Computed values

Compound	System	Theory	Remark	Result
AlCl3 adsorbed on bare Ru(0001)	coverage 0.99 per nm², intact	r2SCAN+rVV10	at best metastable, as a reacted form is lower in r2SCAN+rVV10	shortest Al(adsorbate)-Ru(surface) bond length 2.49 Å; shortest Cl(adsorbate)-Ru(surface) bond length 2.46 Å; largest change in aluminum-chlorine bond length on adsorption 0.212 Å
Al(CH3)Cp adsorbed on Al-terminated RuAl(100)	-	rev-vdW-DF2	-	shortest adsorbate-to-substrate Al–Ru bond distance 2.53 Å; minimum Al(ads)-Al(surf) bond distance 2.54 Å; shortest adsorbate-to-substrate C–Al bond distance 2.24 Å; d$_{max}$(Al-C) within the adsorbate 2.15 Å; length of the longest C-C bond within the adsorbed species 1.61 Å